Calculated properties

We ran Boltzmann equation in the hybrid HSE06 on CaTi2O4 in #63 (remark: without scattering by spins) and found that its max-to-min anisotropy ratio of the phonon thermal conductivity at room temperature from HSE06 BTE calculations is 1.27, its smallest principal value of the HSE06 BTE lattice thermal conductivity tensor at room temperature is 10.62 W/m·K and its average lattice thermal conductivity at room temperature (HSE06) is 11.68 W/m·K.

We ran a learned potential, harmonic, on a structure that the potential relaxed and DFT didn't on Ca4MnO5 in #87 and found that its MLIP-predicted lowest ω_opt(Γ) (< 0 if imaginary) is 83 cm⁻¹, its ω_max(Γ) (MLIP, no LO-TO splitting) is 444 cm⁻¹, its lowest cell-doubling zone-boundary phonon frequency (MLIP, imaginary modes shown as negative) is 77 cm⁻¹, its MLIP minimum phonon frequency ω_min (negative if imaginary, otherwise 0) is 0 cm⁻¹, its upper limit of the phonon spectrum predicted by an ML potential is 569 cm⁻¹ and its average vibrational frequency calculated with a machine-learned force field is 297 cm⁻¹.

When Ag2IrF6 in C2/m is calculated with HSE06, the calculated smallest direct gap is 1.85 eV.

We ran Boltzmann equation in r2SCAN+U on pseudobrookite CoTi2O5 and found that its off-diagonal share of the phonon thermal conductivity at room temperature in an r2SCAN+U BTE calculation is 7.51 % and its mean fractional linewidth ⟨Γ/ω⟩ at room temperature from the r2SCAN+U phonon Boltzmann equation is 2.96 %.

We ran r²SCAN on DyNbO4 in I41/a and found that its E_f is -3.48 eV/atom.

When Sc3GaO in Pm-3m is calculated with r²SCAN, the magnetic moment per atom is 0.00 μB per atom.

When Li2LaTa2O7 in #139 is calculated with G0W0@r2SCAN, the band narrowing at E_F from r2SCAN to G0W0 is -74 %, the G0W0 occupied bandwidth (r2SCAN starting point) is 1.79 eV and the G_0W_0(r²SCAN) QP spectral weight Z at the Fermi energy is 0.551.

When BaYZn2Ge2 in P63/mmc is calculated with r²SCAN, the crystal density is 5.88 g/cm3, the decomposition energy ΔE_d (compound minus competing phases) is 28 meV atom⁻¹, the crystal binding energy relative to isolated atoms is 3.47 eV/atom and the DOS at E_F is 0.37 per eV per atom.

We ran r2SCAN+rVV10 on CaAg6Ge2 in #123 and found that its plasma frequency along the a axis is 5.39 eV, its plasma frequency along the b axis is 5.39 eV, its intraband plasma frequency for c-axis polarisation is 5.81 eV and its maximum directional plasma frequency ω_p,max is 5.81 eV.

We ran r²SCAN on Mn3GaVSe8 in #160 (remark: without scattering by electrons or spins; metallic, and in good metals electrons carry most of the heat; the lattice part leaves out scattering by electrons, so may be too high) and found that its κ_ph,a (300 K, r2SCAN BTE) is 1.87 W/m·K, its phonon thermal conductivity along b at room temperature from r²SCAN Boltzmann transport calculations is 1.87 W/m·K, its lattice thermal conductivity κ_L in the c direction at room temperature from the phonon BTE with the r2SCAN functional is 1.83 W/m·K, its mean κ_lat at room temperature with no phonon–isotope scattering (r2SCAN phonon BTE) is 1.86 W/m·K and its LTC in the direction of easiest heat flow at room temperature from the phonon Boltzmann equation at the r2SCAN level is 1.87 W/m·K.

We ran r²SCAN on the (111) surface of MgZr3 in Pm-3n and found that its work function φ is 3.47 eV.

We ran r²SCAN on Sc6FeSb2 in #189 and found that its magnetic moment per atom is 0.09 μB per atom.

When Cs3Nd(PO4)2 in P21/m is calculated with HSEsol (remark: 4f levels left out), the calculated energy gap is 6.58 eV.

We ran r²SCAN on Mn3SiN in #140 and found that its largest atom-resolved magnetic moment is 2.96 μB, its spontaneous magnetization is 0.44 T, its magnitude of the spin polarization at the Fermi level is 32 % and its E(lowest non-FM order) − E(FM) is -176 meV per magnetic atom.

When Cd4Te3S in #115 is calculated with r2SCAN+rVV10, the mean atomic volume is 31.9 Å3/atom.

We ran r²SCAN on Ni2SbTe in #187 (temperature: 300) (remark: without scattering by electrons; metallic, and in good metals electrons carry most of the heat; the lattice part leaves out scattering by electrons, so may be too high) and found that its LTC in the direction of easiest heat flow at room temperature from the phonon Boltzmann equation at the r2SCAN level is 3.63 W/m·K, its mean κ_lat at room temperature with no phonon–isotope scattering (r2SCAN phonon BTE) is 3.59 W/m·K, its κ_ph,a (300 K, r2SCAN BTE) is 3.63 W/m·K, its phonon thermal conductivity along b at room temperature from r²SCAN Boltzmann transport calculations is 3.63 W/m·K and its lattice thermal conductivity κ_L in the c direction at room temperature from the phonon BTE with the r2SCAN functional is 3.40 W/m·K.